DFT results

According to RPBE//rev-vdW-DF2, Ni(CH2CHCH2)2* → Ni(CH2CHCH2)(CH2CHCH)* + H* on Ni/Si-terminated NiSi(111) with 1.7 preadsorbed CH2CHCH2 per nm² (slab area 1.16 × 10⁻¹⁴ cm² per cell) (remark: the layer rearranges into a higher form than its reference, and a lower one may exist; it binds differently on the clean surface) has an energy of the transition state less that on the clean surface, both relative to the gas of 0.91 eV.